Simulation summary

compound & system & functional & remark & shortest Ru-Si distance from the solute [Å] & shortest Ru-Mo distance from the solute [Å] & Bader charge of the Ru solute [e] & Hirshfeld magnetic moment of the Ru solute [μB] & Voronoi volume of the Ru solute [Å³] \\
\hline
substitutional Ru on Si sites at the (103)[010] symmetric tilt grain boundary of C11b-MoSi$_2$ & most stable site, one solute atom per 0.99 nm² & r2SCAN meta-GGA & may not be fully relaxed & 2.19 & 2.76 & -1.43 & 0.00 & 14.0 \\